With TASK, we obtain for In on the P site near the interface of Al2O3 on In-terminated InP(001) (7.8 Å into the InP from interface 2, the lower cation-terminated (001) face of InP against Al2O3, at a site bonded to 4 In) (remark: one site in one model; a metastable level in HSE06; includes a wider rearrangement of the stack; its depth differs with its charge; the same calculation in HSE06 missed its lab check) an Et − Ev (+4/+3), InP of 0.00 eV.